First-principles data

r2SCAN+rVV10 gives the etch reaction SnF4(s) + NH3(g) → SnF4(NH3)(g) of bulk SnF4 in I4/mmm an overall energy of reaction per atom etched of 0.76 eV.
RPBE//r2SCAN+rVV10 gives the reaction Al* + 3 F* + NH3(g) → Al vacancy + AlF3(NH3)(g) at a top Al atom (originally bonded to 5 F) on α-AlF3(11-20) (1.39 nm² cell) (remark: not checked against measurements) an overall energy of reaction per atom etched of 0.74 eV.
HSE06-D3(BJ)//r2SCAN+rVV10 predicts that the reaction Zr* + 4 F* + 3 HBr(g) → Zr vacancy + ZrFBr3(g) + 3 HF(g) at a top Zr atom (originally bonded to 6 F) on (-111)-oriented β-ZrF4 surface (1.80 nm² surface cell) (remark: r2SCAN+rVV10 missed its lab check on which materials etch) has an overall energy of reaction per atom etched of 2.75 eV.
ωB97M-V//r2SCAN+rVV10 predicts that the reaction Al* + 3 F* + HI(g) → Al vacancy + AlF2I(g) + HF(g) at a top Al atom (originally bonded to 3 O and 3 F) on fluorinated α-Al2O3(0001) with 15.3×10¹⁴ F/cm² (1.37 nm² surface cell) (remark: r2SCAN+rVV10 missed its lab check on which materials etch) has an overall energy of reaction per atom etched of 4.99 eV.
rev-vdW-DF2//r2SCAN+rVV10 gives the reaction Ga* + 3 F* + Al(CH3)3(g) → Ga vacancy + GaF2(CH3)(g) + AlF(CH3)2(g) at a top Ga atom (originally bonded to 6 F) on GaF3(01-12) surface at a six-coordinate site (2.01 nm² surface cell) (remark: r2SCAN+rVV10 missed its lab check on which materials etch) an overall energy of reaction per atom etched of 1.99 eV.
RPBE//r2SCAN+rVV10 gives the etch reaction MgCl2(s) + DME(g) → MgCl2(DME)(g) (DME = 1,2-dimethoxyethane) of MgCl2 bulk in R-3m (remark: only r2SCAN+rVV10 has a lab check's verdict) an overall energy of reaction per atom etched of 0.30 eV.
r2SCAN+rVV10 gives the etch reaction TiO2(s) + 4 HCOOH(g) → Ti(HCOO)4(g) + 2 H2O(g) of TiO2 bulk in P42/mnm an overall energy of reaction per atom etched of 0.74 eV.
ωB97M-V//r2SCAN+rVV10 predicts that the reaction Sc* + 3 F* + 2 CH3OH(g) → Sc vacancy + ScF(OCH3)2(g) + 2 HF(g) at a top Sc atom (originally bonded to 5 F) on 5-coordinated surface site of ScF3 (100) (1.62 nm² surface cell) (remark: r2SCAN+rVV10 missed its lab check on which materials etch; the vacancy's form may be peculiar to r2SCAN+rVV10) has an overall energy of reaction per atom etched of 6.47 eV.
HSE06-D3(BJ)//r2SCAN+rVV10 gives the reaction Mg* + 2 F* + 2 CH4(g) → Mg vacancy + Mg(CH3)2(g) + 2 HF(g) at a top Mg atom (originally bonded to 5 F) on (110) MgF2 surface (1.58 nm² surface cell) (remark: r2SCAN+rVV10 missed its lab check on which materials etch) an overall energy of reaction per atom etched of 9.97 eV.
RPBE//r2SCAN+rVV10 predicts that the reaction Hf* + 4 Cl* + 2 Hhfac(g) → Hf vacancy + HfCl2(hfac)2(g) + 2 HCl(g) at a top Hf atom (originally bonded to 4 O and 3 Cl) on chlorinated monoclinic HfO2(-111) surface at a Cl coverage of 9.2 nm⁻² (1.31 nm² surface cell) (remark: r2SCAN+rVV10 missed its lab check on which materials etch; includes the strain of a crowded layer; may include a rearrangement of the surface) has an overall energy of reaction per atom etched of -2.46 eV.
RPBE//r2SCAN+rVV10 predicts that the etch reaction ZrF4(s) + 4 HI(g) → ZrI4(g) + 4 HF(g) of ZrF4 bulk in C2/c (remark: only r2SCAN+rVV10 has a lab check's verdict) has an overall energy of reaction per atom etched of 1.78 eV.
RPBE//r2SCAN+rVV10 predicts that the etch reaction 1/2 Cu2O(s) + CH3COOH(g) → Cu(CH3COO)(g) + 0.5 H2O(g) of Cu2O bulk in Pn-3m (remark: only r2SCAN+rVV10 has a lab check's verdict) has an overall energy of reaction per atom etched of 1.74 eV.